DFT results

At the r²SCAN level, an O atom (bonded to 1 Ga and 3 Zn at 1.81 to 2.32 Å) in InGaZnO4 in a low-density amorphous state at 4.75 g/cm³ (no defects, quench #3) (remark: such values missed their lab check; a learned potential made the glass) shows a ¹⁷O quadrupole coupling C_Q (eQV_zz/h) of 3.21 MHz and an asymmetry parameter η of the electric field gradient tensor of 0.51.